First-principles data

Calculations on the etch step *TaBr + *Br → TaBr2(g) (the Ta is an adatom, and takes Br from the terrace) on Ta(110) bearing 3.3 terrace Br per nm² (1.23 nm^2 surface supercell) with rev-vdW-DF2//r2SCAN+rVV10 (remark: not checked against measurements; its electronic state is in doubt; the open-shell product is less sure) yield a ΔE_r for forming the separated products of 5.79 eV.

Calculations on In_Hf point defect close to the interface of amorphous HfO2 on amorphous In2O3 (site in the amorphous HfO2 film, 5.4 Å off interface 1, CN = 7 (O)) with HISS (remark: one site in one model; a metastable level in HSE06; the same calculation in HSE06 missed its lab check) yield an ε(0/-1) − E_VBM, a-In2O3 of 1.15 eV.

Calculations on Ga on In's site next to a vacancy of In in bixbyite In2O3 (space group Ia-3) (on the In site with 6 O neighbours at a mean 2.18 Å and the In site with 6 O neighbours at a mean 2.19 Å, net spin 1 μB at charge -2 and 0 μB at charge -3, in a metastable form at charge -2) with HSE (remark: one charge is never the lowest (negative U); the carrier changes its orbital on the way; the host also self-traps holes; from an extrapolated curve; such barriers missed their lab check, and real ones can be far lower) yield a ΔE_b for hole capture, q = -3 (classical, from potential energy curves along the configuration coordinate) of 0.17 eV.

With r²SCAN, we obtain for an excess Mg atom in non-crystalline Y2O3 (in charge state +2, mean value across supercells) (remark: a learned potential made the glass) a Bader charge on the magnesium (Mg) atom before migration of 1.73 e, a M_tot (initial state of migration) of 0.0 μB, a d_NN(Mg) in the initial state of migration of 1.97 Å and an elastic strain energy of the glass network at the start of migration of 3.20 eV.

With rev-vdW-DF2 with HSE06 band edges, we obtain for Er incorporated on the Sc sublattice (Er_Sc) in cubic Sc2O3 (space group Ia-3) (24d site, coordinated by 6 O at 2.12 Å on average, elemental reservoirs) (remark: the guest's 4f shell is frozen; not checked against measurements) a formation energy with the Fermi level at midgap of 0.47 eV and a defect charge state q (E_F at midgap) of 0.00 e.

Calculations on SiH4 adsorbed on Si-terminated CoSi2(111) precovered with 5.4 Co per nm² (1.12 nm² cell) with optB88-vdW//rev-vdW-DF2 (remark: the same calculation in rev-vdW-DF2 missed its lab check on clean surfaces; an adsorbed state may be short-lived; it may split as it lands) yield an energy of adsorption (negative = exothermic) of -1.67 eV.

Calculations on a Si–F defect pair (Si_C–F_i) in 4H-SiC (4H polytype, charge 0, spin 1/2, on the hexagonal site of C, about Cs symmetry, nucleus: Si with 1 F at 1.90 Å and 4 Si at 2.18 to 2.24 Å, part of the defect and with the most spin) with HSE (remark: this charge is never the stable one; the isotropic part lacks core polarization) yield an isotropic ²⁹Si hyperfine parameter A_iso of -15.8 MHz and an anisotropic ²⁹Si hyperfine constant b (A∥ = a + 2b) of -34.0 MHz.

Calculations on the gas-phase reaction Co(MeCp)2 → Co(MeCp) + MeCp with a collision-limit estimate on CCSD(T)//PBE0-D3(BJ) (remark: not checked against measurements; a ground state's spin is unsure; a large T1 diagnostic; the program warned about an electronic state) yield a log10 of the upper limit to the high-pressure-limit rate constant (s⁻¹) at 200 °C of -25.7, a log10 of the upper limit to the high-pressure-limit rate constant (s⁻¹) at 300 °C of -17.6 and a log10 of the upper limit to the high-pressure-limit rate constant (s⁻¹) at 400 °C of -11.9.

Calculations on an O atom (of a hydroxyl; neighbours Ga at 1.98 Å (which has 5 O), In at 2.16 Å (6 O), In at 2.51 Å (7 O); H at 1.002 Å; 1.0 Å from the defect) at interstitial H (charge +1; as a hydroxyl; nearest metals Ga at 2.3 Å, Ga at 2.4 Å, In at 2.5 Å, Ga at 3.0 Å and In at 3.0 Å) in amorphous In-Ga-O with In:Ga = 1:2 with LAK on r2SCAN geometries (remark: such values missed their lab check; a learned potential made the glass; the sign means little, as η is near 1) yield a ¹⁷O quadrupole coupling constant (C_Q) of -4.32 MHz and an asymmetry parameter of the nuclear quadrupole interaction of 0.94.

With r2SCAN+rVV10, we obtain for ZnO (wurtzite), La content 12.5% of cation sites, compensating cation vacancies 6.25% of cation sites (zero external stress, single Zn39La6O48 SQS cell, concerted ferroelectric switching via layered hexagonal geometry) a mean anion displacement relative to the cations of 1.287 Å and an average effective charge carried by an anion during switching of -2.00 e.

Calculations on the tetragonal polymorph of Hf0.5Zr0.5O2 (P42/nmc) (ε_xx = ε_yy = +3% referred to the polar phase's (101) plane, this phase's own lowest-energy orientation, one SQS realization, Hf16Zr16O64) with GGA-PBEsol (remark: not checked against measurements; the tetragonal cell is distorted, and is tetragonal only on average) yield a shortest lattice parameter of the pseudocubic cell of 5.045 Å and a longest pseudocubic lattice parameter of 5.195 Å.

With r²SCAN, we obtain for cubic zinc-blende ZnO with 8.33% of the cations substituted by Na and 8.33% by Al (zero stress, one Zn40Na4Al4O48 special quasirandom structure (SQS)) (remark: not checked against measurements) a relative energy with respect to the wurtzite phase of 0.8 meV per formula unit.